First-principles data

DFT-r2SCAN predicts that Sr3Ge2O7 (I4/mmm) has a Δa/a0 in percent at a ΔV/V0 of 1% of 0.34 and a percent change in lattice parameter c per 1% change in volume of 0.31.
r2SCAN+U gives MnO2Zn (No. 122) (remark: without LO-TO splitting) a highest phonon wavenumber at q = 0 (without LO–TO splitting) of 530 cm^-1.
DFT-r2SCAN gives BiInMg2O6 (No. 146) (remark: signs depend on the cell's orientation) an electronic contribution to the electro-optic coefficient r13 of -0.24 pm/V, an electronic contribution to the electro-optic coefficient r11 of -1.37 pm/V, an electronic contribution to the electro-optic coefficient r33 of -2.81 pm/V, an electronic contribution to the electro-optic coefficient r22 of 1.02 pm/V, an electronic contribution to the electro-optic coefficient r41 of 0.00 pm/V and an electronic contribution to the electro-optic coefficient r51 of -0.24 pm/V.
r2SCAN+rVV10 gives BaMnSrTe3 (No. 63) (remark: without LO-TO splitting) a highest phonon wavenumber at q = 0 (without LO–TO splitting) of 200 cm^-1.
DFT-r2SCAN predicts that SrCu2F6 (C2/m) (remark: without LO-TO splitting) has a highest phonon wavenumber at q = 0 (without LO–TO splitting) of 495 cm^-1.
DFT-r2SCAN gives BiINiO6 (No. 163) (temp. 600 K) a lattice contribution to the thermal conductivity along a within one grain of size 100 nm of 2.3 W/(m K), a lattice thermal conductivity along the b axis within a single 100 nm grain of 2.3 W/(m K) and an intragrain lattice thermal conductivity along c for a grain size of 100 nm of 2.0 W/(m K).
DFT-r2SCAN predicts that CaNb3O6 (No. 71) has a formation energy of -2.88 eV/atom.
r2SCAN + spin-orbit coupling gives CaZn2N2 (P-3m1) an intrinsic a-axis conductivity normalised by the relaxation time τ at 600 K of 8.5e-05 ×10¹⁸ per Ω m s, an intrinsic a-axis conductivity normalised by the relaxation time τ at 900 K of 0.0060 ×10¹⁸ per Ω m s, a c-axis electrical conductivity per relaxation time σ/τ of the undoped material at 600 K of 7.5e-05 ×10¹⁸ per Ω m s and a c-axis electrical conductivity per relaxation time σ/τ of the undoped material at 900 K of 0.0055 ×10¹⁸ per Ω m s.